(0 1 0) ordered Si0.5Sn0.5 surface (space group Amm2, no. 38), d_slab = 12.7 Å, hydrogen termination / SevenNet-l3i5 (machine-learned potential) / surface energy γ relative to the bulk crystal and gas-phase H2 0.652 J m-2
chalcopyrite silver indium diselenide, point defect Ge_In, x_Ge = 25% / r²SCAN+rVV10 / calculated occupied-unoccupied gap 0.000 eV
GaSb (gallium(III) antimonide), (1 1 0) surface plane, 8.6-Å-thick slab / PBEsol+D3(BJ) / ionization potential 4.46 eV; vs experiment: ionisation energy = 4.76 eV (single crystal, (110) face, photoelectric threshold)
Zn3SSe2 (space group P3m1), (11-20) surface, 4.0 Å film / PBEsol / calculated electronic band gap 2.75 eV